Computed values

ZnAlNO (Pca21), (100) surface, 5.5 Å film | r²SCAN | surface energy: 1.48 J/m2
AlCu3Ag2 (P2/m), (110) surface, 9.4 Å thick | GGA-PBEsol | surface energy: 1.33 J/m2
lithium superoxide (Pa-3), (001) surface, 9.6 Å thick | PBEsol+D3(BJ) (remark: doubtful: it includes the strain energy of another functional's geometry) | surface energy: 0.12 J/m2
Ni2Pt7 (P-31m), (11-20) surface, 7.1 Å thick | GGA-PBEsol | surface energy: 2.19 J/m2
MgZn2-type Na2K, (10-10) surface, 12.7 Å thick | HSE (remark: doubtful: it includes the strain energy of another functional's geometry) | surface energy: 0.16 J/m2
TiS (P63/mmc), (11-20) surface, 14.4 Å film | HSE (remark: doubtful: it includes the strain energy of another functional's geometry) | surface energy: 1.21 J/m2
LiScPdSn (F-43m), (110) surface, 4.6 Å film | GGA-PBEsol | surface energy: 1.27 J/m2
TaNb2C3 (P4/nmm), (100) surface, 7.9 Å film | SG4 (remark: doubtful: it includes the strain energy of another functional's geometry) | surface energy: 3.57 J/m2
Ga2Ni4Y2Sr (C2/m), (010) surface, 8.1 Å thick | MACE-MPA-0 (machine-learned potential) | surface energy: 1.17 J/m2
Ga2MgSiAs4 (I-42m), (100) surface, 5.8 Å thick | MACE-MPA-0 (machine-learned potential) | surface energy: 0.77 J/m2
Pt2B (Pnnm), (010) surface, 5.6 Å thick | PET-OMat-S (machine-learned potential) | surface energy: 1.72 J/m2
Al5Co3Ru2 (P4/mmm), (101) surface, 11.3 Å thick | HSEsol (remark: doubtful: it includes the strain energy of another functional's geometry) | surface energy: 3.11 J/m2
calcium nitride (P-3m1), (10-11) surface, 8.9 Å thick | MS2 (remark: doubtful: it includes the strain energy of another functional's geometry) | surface energy: 0.76 J/m2
Al5AgCo4 (P4/mmm), (110) surface, 4.0 Å thick | SG4 (remark: doubtful: it includes the strain energy of another functional's geometry) | surface energy: 2.27 J/m2
Sn4AgAu2 (R-3m), (10-11) surface, 3.9 Å thick | GGA-PBEsol | surface energy: 0.51 J/m2
Au2SrSiSe4 (I222), (100) surface, 6.6 Å thick | GGA-PBEsol | surface energy: 0.34 J/m2
Rb4CsBr5 (I4/mmm), (110) surface, 13.9 Å thick | HISS+SOC (remark: doubtful: it includes the strain energy of another functional's geometry) | surface energy: 0.09 J/m2
MgRh2Bi4 (R-3m), (10-11) surface, 3.9 Å film | HISS (remark: doubtful: it includes the strain energy of another functional's geometry) | surface energy: 0.59 J/m2
Ir5CoAl4 (P4/mmm), (110) surface, 8.4 Å film | r²SCAN | surface energy: 2.20 J/m2
L12 Cu3Ag, (111) surface, 4.3 Å thick | MACE-MPA-0 (machine-learned potential) | surface energy: 0.96 J/m2
Bi4AuPd2 (R-3m), (10-11) surface, 11.8 Å thick | LDA (remark: doubtful: it includes the strain energy of another functional's geometry) | surface energy: 0.80 J/m2
Ga2PAs (P2_1/m), (010) surface, 17.6 Å thick | HSE | surface energy: 0.79 J/m2
NiRhTi2Sb2 (R3m), (11-20) surface, 8.4 Å thick | r²SCAN (remark: doubtful: it includes the strain energy of another functional's geometry) | surface energy: 1.32 J/m2
WLiNa3O5 (P-1), (110) surface, 8.7 Å thick | PET-OMAD-S (machine-learned potential) | surface energy: 0.47 J/m2